DFT-r2SCAN gives Ga₂InN₃ (space group R3) a hole mass (harmonic mean over directions) of 0.344 m_e.
TASK predicts that MoSTe (space group R3m) (P = 2 GPa) has a hole mass (harmonic mean over directions) of 0.710 m_e.
mBJ gives Si₅GeN₈ (space group Pm) a hole mass (harmonic mean over directions) of 1.462 m_e.
GLLB-SC predicts that Na₅AuO₂S (space group P4/mmm) has a hole mass (harmonic mean over directions) of 1.637 m_e.
DFT-PBE gives Sr₂TiSnO₆ (space group Pmm2) (same cell size and shape as Ba₂TiSnO₆) (remark: doubtful) a hole mass (harmonic mean over directions) of 1.271 m_e.
PW91 gives SnCO₄ (space group Cc) (remark: doubtful) a hole mass (harmonic mean over directions) of 5.102 m_e.
WC predicts that HfZrO₄ (space group P2₁/m) (remark: doubtful: the differences between the cells may be largely numerical noise or rounding) has a hole mass (harmonic mean over directions) of 1.229 m_e.
GFN1-xTB (tight binding) predicts that AlB7N8 (space group Cmm2) (-3% uniaxial strain along [001], other dimensions held) (remark: doubtful) has a hole mass (harmonic mean over directions) of 0.989 m_e.
DFT (LDA) gives W₃MoTe₈ (space group P-6m2) (remark: doubtful) a hole mass (harmonic mean over directions) of 1.407 m_e.
BLYP+U predicts that Y₂GeSiO₇ (space group Cm) (remark: doubtful) has a hole mass (harmonic mean over directions) of 2.875 m_e.
GLLB-SC gives Cd₂SSe (space group Cm) (+1.5% [100]/[010] shear strain) a hole mass (harmonic mean over directions) of 0.382 m_e.
DFT-PBEsol gives In₃GaAlP₅ (space group Imm2) a hole mass (harmonic mean over directions) of 0.191 m_e.
DFT-PBE gives Mo₄SSe₇ (space group P3m1) a hole mass (harmonic mean over directions) of 1.053 m_e.
DFT-PBE gives Cs2AgBiCl6 double perovskite (space group Fm-3m) (-1.2% biaxial strain in the (111) plane) a hole mass (harmonic mean over directions) of 0.455 m_e, an energy relative to the unstrained cell of 1.111 meV/atom and a mean in-plane stress, positive in tension of -0.395 GPa.
DFT-r2SCAN gives Hf₂SnO₆ (space group Immm) (remark: doubtful) a hole mass (harmonic mean over directions) of 1.219 m_e.
DFT-PBE predicts that LaYO3 (space group P21/m) (remark: doubtful) has a hole mass (harmonic mean over directions) of 4.286 m_e.